orthorhombic TiNbGeSi$_3$ [C222] by PBE => density of electronic states g(E) within roughly 0.4 eV on either side of the Fermi level 0.292 states/eV per atom
orthorhombic Ta$_2$NbC$_3$ [Fmmm] by PBE => density of electronic states g(E) within roughly 0.4 eV on either side of the Fermi level 0.310 states/eV per atom
tetragonal Zr$_2$CN [P4/mmm], $\mathrm{C_{i}}$[0], 32-atom cell by rSCAN => density of electronic states g(E) within roughly 0.4 eV on either side of the Fermi level 0.242 states/eV per atom
FeB-type TiSi [Pnma], substitutional vanadium on the Ti site, 12.5% V by PBE => density of electronic states g(E) within roughly 0.4 eV on either side of the Fermi level 0.468 states/eV per atom
Zr3C2 [R-3c] by vdW-DF-C09 => density of electronic states g(E) within roughly 0.4 eV on either side of the Fermi level 0.624 states/eV per atom
monoclinic ordered Hf$_{0.25}$Zr$_{0.5}$Ti$_{0.25}$Si [Pm], $\mathrm{Nb_{Zr}}$ (site 1 of 2), 12.5% Nb by PBE => density of electronic states g(E) within roughly 0.4 eV on either side of the Fermi level 0.355 states/eV per atom
CdGeBi2 [P-4m2] by WC => density of electronic states g(E) within roughly 0.4 eV on either side of the Fermi level 0.469 states/eV per atom
orthorhombic MnCoB$_4$ [Pmm2], $\mathrm{Ru_{Co}}$, 1 in 4 by r2SCAN => density of electronic states g(E) within roughly 0.4 eV on either side of the Fermi level 0.276 states/eV per atom
orthorhombic Hf$_2$ZrNbO$_8$ [Amm2], $\mathrm{V_{O}}$[0] (site 5 of 6), 24-atom cell by PBEsol (remark: doubtful) => density of electronic states g(E) within roughly 0.4 eV on either side of the Fermi level 0.229 states/eV per atom
triclinic Re$_2$Ru$_3$Pd$_3$ [P$\bar{1}$], $\mathrm{Au_{Ru}}$ (next to 5 Pd, 3 Re and 4 Ru), 1 in 12 by PBE => density of electronic states g(E) within roughly 0.4 eV on either side of the Fermi level 1.075 states/eV per atom
Ti4Si3Ge [Fmmm], Al substituting for Ge, 1 in 4 by PBEsol => density of electronic states g(E) within roughly 0.4 eV on either side of the Fermi level 0.604 states/eV per atom
hexagonal CuS, $\mathrm{N_{S}}$ (4-fold site), 16.7% N by RPBE => density of electronic states g(E) within roughly 0.4 eV on either side of the Fermi level 0.360 states/eV per atom
Ag by WC (remark: doubtful) => density of electronic states g(E) within roughly 0.4 eV on either side of the Fermi level 0.288 states/eV per atom
orthorhombic Ti$_3$MoAl$_8$ [Amm2] by MS2 => density of electronic states g(E) within roughly 0.4 eV on either side of the Fermi level 0.505 states/eV per atom
TiSi2-type TiGe$_2$ by PBEsol => density of electronic states g(E) within roughly 0.4 eV on either side of the Fermi level 0.387 states/eV per atom
tetragonal Ti$_2$RuAl [P4/mmm], $\mathrm{Ga_{Al}}$, 25% Ga by vdW-DF-C09 (remark: doubtful: the average over energy may be far from the value at the Fermi level itself, and can even change the other way) => density of electronic states g(E) within roughly 0.4 eV on either side of the Fermi level 0.813 states/eV per atom
tetragonal HfTlAlBi$_2$ [P$\bar{4}$m2], $\mathrm{Ge_{Bi}}$, 1 in 10 by PW91 => density of electronic states g(E) within roughly 0.4 eV on either side of the Fermi level 0.634 states/eV per atom
MnFe4B2Si [I4/mcm] by PBE => density of electronic states g(E) within roughly 0.4 eV on either side of the Fermi level 0.843 states/eV per atom, spin polarization near E$_F$ -20.06 %, maximum spin magnetic moment on a single atom 2.043 Bohr magnetons
cubic ordered Hf$_{0.75}$Zr$_{0.125}$Ti$_{0.125}$N [Fm$\bar{3}$m] by SCAN => density of electronic states g(E) within roughly 0.4 eV on either side of the Fermi level 0.319 states/eV per atom
orthorhombic ordered Zr$_{0.75}$Ti$_{1.25}$N [Amm2], $\mathrm{V_{N}}$[0] (next to 4 Ti and 2 Zr), 24-atom cell by AM05 => density of electronic states g(E) within roughly 0.4 eV on either side of the Fermi level 0.639 states/eV per atom
orthorhombic Li$_3$Ag$_3$Sn$_2$ [Pmm2], $\mathrm{Bi_{Sn}}$ (site 1 of 2), 1 in 8 by PBE => density of electronic states g(E) within roughly 0.4 eV on either side of the Fermi level 0.268 states/eV per atom
In2NAs [P3m1], Si substituting for N (site 1 of 2), 25% Si by PBEsol+D3(BJ) => density of electronic states g(E) within roughly 0.4 eV on either side of the Fermi level 0.184 states/eV per atom
orthorhombic VPd$_3$Ni$_2$Si$_3$ [Amm2] by PBE => density of electronic states g(E) within roughly 0.4 eV on either side of the Fermi level 0.681 states/eV per atom, spin polarization near E$_F$ -4.92 %, maximum spin magnetic moment on a single atom 0.843 Bohr magnetons
C15 LaRu$_2$ [Fd$\bar{3}$m], $\mathrm{Pt_{Ru}}$, 1 in 16 by AM05 => density of electronic states g(E) within roughly 0.4 eV on either side of the Fermi level 1.362 states/eV per atom
Co2Ni2SiGe [Pm], Au substituting for Ni (site 1 of 4), 25% Au by r2SCAN => density of electronic states g(E) within roughly 0.4 eV on either side of the Fermi level 0.564 states/eV per atom, spin polarization near E$_F$ -26.24 %, total magnetic moment per cell 2.514 Bohr magnetons, maximum spin magnetic moment on a single atom 1.218 Bohr magnetons
Os [P63/mmc], neutral C interstitial, 36-atom cell by PBEsol => density of electronic states g(E) within roughly 0.4 eV on either side of the Fermi level 0.554 states/eV per atom
LaYAl6 [P-6m2], neutral Al interstitial, 48-atom cell by PBEsol => density of electronic states g(E) within roughly 0.4 eV on either side of the Fermi level 0.313 states/eV per atom
rhombohedral ordered CdS$_{0.5}$Se$_{0.5}$ [R$\bar{3}$m], $\mathrm{Se_{S}}$[0], 28-atom cell by LDA => density of electronic states g(E) within roughly 0.4 eV on either side of the Fermi level 0.157 states/eV per atom
monoclinic ordered Hf$_{0.5}$Ti$_{0.5}$Si$_2$ [C2/m], $\mathrm{Al_{Si}}$ (next to 3 Hf, 4 Si and 1 Ti), 12.5% Al by PBE => density of electronic states g(E) within roughly 0.4 eV on either side of the Fermi level 0.257 states/eV per atom
Ni6GaSi [P4/mmm], Pt substituting for Ni (next to 8 Ni and 4 Si), 4.17% Pt by RPBE (remark: doubtful) => density of electronic states g(E) within roughly 0.4 eV on either side of the Fermi level 0.706 states/eV per atom, spin polarization near E$_F$ -25.63 %
HfNbCN [R3m], W substituting for Nb, 1 in 7 by r²SCAN+SOC => density of electronic states g(E) within roughly 0.4 eV on either side of the Fermi level 0.309 states/eV per atom
tetragonal Li$_4$Na$_2$HgPb [P4/mmm], $\mathrm{Na_{Pb}}$[0], 32-atom cell by PBEsol => density of electronic states g(E) within roughly 0.4 eV on either side of the Fermi level 0.388 states/eV per atom